Crystal & Symmetry & System & Functional & Remark & Result \\
\hline
BN & P63mc & wurtzite structure, in tension along [2-1-10], other stresses relaxed & RPBE & - & true tensile stress (at 1% tensile strain) 8.48 GPa; true tensile stress (at 2.5% tensile strain) 20.2 GPa; true tensile stress (at 5% tensile strain) 37.3 GPa; true tensile stress (at 7.5% tensile strain) 51.4 GPa; true tensile stress (at 10% tensile strain) 62.8 GPa; true tensile stress (at 12.5% tensile strain) 71.7 GPa \\
copper (Cu) & Fm$\bar{3}$m & ordered alloy with Mo on 1 of 16 Cu sites, Cu$_{15}$Mo, no net charge, symmetry Im-3m, stretched along [110], other stresses zero & r2SCAN meta-GGA & run without spin, though a magnetic state lies lower at the highest stress & true tensile stress (at 8.1% tensile strain) 4.53 GPa; true tensile stress (at 8.8% tensile strain) 4.26 GPa; true tensile stress (at 10% tensile strain) 3.38 GPa \\
HfB2 & P6/mmm & AlB2-type structure, in tension along [2-1-10], other stresses relaxed & r2SCAN meta-GGA & past the first instability in r2SCAN & true tensile stress (at 12.5% tensile strain) 49.8 GPa; true tensile stress (at 15% tensile strain) 55.0 GPa; true tensile stress (at 17.5% tensile strain) 58.8 GPa; true tensile stress (at 20% tensile strain) 61.4 GPa; true tensile stress (at 22.5% tensile strain) 62.7 GPa; true tensile stress (at 25% tensile strain) 63.1 GPa \\
ruthenium monosilicide (RuSi) & Pm$\bar{3}$m & under uniaxial tension along [221], all other stress components relaxed & RPBE & past the first instability in r2SCAN & true tensile stress (at 37.5% tensile strain) 19.0 GPa \\
silicon carbide (SiC) & P6$_3$mc & wurtzite-type, stretched along [0001] with transverse and shear stresses relaxed to zero & RPBE & - & true tensile stress (at 1% tensile strain) 5.02 GPa; true tensile stress (at 2.5% tensile strain) 12.2 GPa; true tensile stress (at 5% tensile strain) 22.8 GPa; true tensile stress (at 7.5% tensile strain) 31.5 GPa; true tensile stress (at 10% tensile strain) 38.1 GPa; true tensile stress (at 12.5% tensile strain) 42.0 GPa \\
niobium trialuminide (NbAl$_3$) & I4/mmm & D022, uniaxial [100] tension under a fixed hydrostatic tension of 2 GPa, all other stress components relaxed, stress and strain taken as increments from the hydrostatic state & r2SCAN meta-GGA & past the first instability in r2SCAN & true tensile stress (at 15% tensile strain) 23.7 GPa; true tensile stress (at 15.7% tensile strain) 23.8 GPa; true tensile stress (at 16.2% tensile strain) 23.7 GPa; true tensile stress (at 16.9% tensile strain) 23.1 GPa; true tensile stress (at 17.5% tensile strain) 21.0 GPa \\
Rh$_2$Si & Pnma & Co$_2$Si-type, b < a < c, uniaxial tension along [010], all other stress components relaxed & DFT (PBEsol) & past the first instability in r2SCAN & true tensile stress (at 12.5% tensile strain) 20.0 GPa; true tensile stress (at 15% tensile strain) 21.6 GPa; true tensile stress (at 15.7% tensile strain) 21.6 GPa; true tensile stress (at 16.2% tensile strain) 21.6 GPa; true tensile stress (at 16.9% tensile strain) 21.1 GPa; true tensile stress (at 17.5% tensile strain) 18.6 GPa \\
palladium (Pd) & Fm$\bar{3}$m & under uniaxial tension along [100], all other stress components relaxed & RPBE & - & true tensile stress (at 1% tensile strain) 0.63 GPa; true tensile stress (at 2.5% tensile strain) 1.66 GPa; true tensile stress (at 5% tensile strain) 3.39 GPa \\